DFT results

formula  case  theory  remark  energy threshold for recoil-induced ejection (E_thr) [eV]  threshold recoil energy / frozen-atom removal energy
HCl/Ge(100) at a coverage of 6.3 HCl per nm² (starting from the clean p(2×2) buckled-dimer surface)  recoil ejection of Cl from the surface, topmost Cl, bonded to 1 surface Ge atom, initial velocity along the outward normal, 1.28 nm² supercell, T = 0 K  r²SCAN molecular dynamics  this method missed its lab check on differences between elements' cohesive energies  4.78  1.26